Calculated properties

Task: estimate the r2SCAN result for Li2Cu (space group Fmmm).
Answer: average volume per atom 16 Å^3/atom

Task: estimate the r2SCAN result for Sn8Ge (space group P1).
Answer: average volume per atom 36 Å^3/atom

Task: estimate the r2SCAN result for orthorhombic Ca$_{3}$Ti$_{2}$O$_{7}$ (space group Pbcn).
Answer: average volume per atom 12 Å^3/atom

Task: estimate the r2SCAN+rVV10 result for orthorhombic AgHgInSe$_{3}$ (space group C222$_{1}$).
Answer: average volume per atom 27 Å^3/atom

Task: estimate the r2SCAN result for monoclinic Li$_{5}$Mn$_{4}$Ga$_{5}$CrTe$_{15}$ (space group Cm).
Answer: average volume per atom 30 Å^3/atom

Q: What does r2SCAN+rVV10 give for orthorhombic Cs$_{2}$AgAlSb$_{2}$ (space group Ibam)?
A: The average volume per atom is 34 Å^3/atom.

Q: What does HSE06 give for orthorhombic Sr$_{2}$Ga$_{2}$O$_{5}$ (space group Ima2)?
A: The average volume per atom is 13 Å^3/atom.

Task: estimate the PBE0 result for triclinic Ba$_{7}$SrCaSi$_{12}$O$_{15}$(CN$_{2}$)$_{6}$N$_{8}$ (space group P1).
Answer: average volume per atom 15 Å^3/atom

Q: What does PBEsol give for tetragonal BaBe$_{4}$As$_{3}$ (space group P4/mmm)?
A: The average volume per atom is 17 Å^3/atom.

Q: What does r2SCAN+rVV10 give for cubic SrThAs$_{2}$ (space group Fd$\bar{3}$m)?
A: The average volume per atom is 29 Å^3/atom.

Task: estimate the r2SCAN+U result for NaAg3Cu12O8 (space group R-3m).
Answer: average volume per atom 14 Å^3/atom

Task: estimate the HSE06+D3 result for trigonal Cu$_{6}$Ge$_{2}$HI$_{6}$Br (space group P3m1).
Answer: average volume per atom 25 Å^3/atom

Task: estimate the r2SCAN result for ScFeCo2 (space group Fm-3m).
Answer: average volume per atom 13 Å^3/atom

Q: What does r2SCAN give for NiZnAl4 (space group P4/mmm) (no spin)?
A: The average volume per atom is 14 Å^3/atom.

Task: estimate the r2SCAN result for hexagonal SrCu$_{2}$Al (space group P6$_{3}$/mmc).
Answer: average volume per atom 21 Å^3/atom

Q: What does r2SCAN give for tetragonal WTc$_{3}$ (space group P4$_{2}$/mmc)?
A: The average volume per atom is 15 Å^3/atom.